Simulation summary

Q: What does r2SCAN+rVV10 give for the reaction O-TaCl2(OH)2* + H2O → O-TaCl(OH)3* + HCl (co-reactant's ligand exchange; following O-H* + TaCl5 → O-TaCl4* + HCl and then O-TaCl4* + H2O → O-TaCl3(OH)* + HCl and then O-TaCl3(OH)* + H2O → O-TaCl2(OH)2* + HCl; the grafted Ta is bonded to one O and one OH of the surface) on low-cristobalite SiO2(101) carrying 4.9 single (Q³) SiOH groups per 100 Å² (computational cell spanning 1.63 nm^2) (remark: the saddle may be that of another motion)?
A: The calculated gap of the thin slab with its surface states (at the transition state) is 4.66 eV.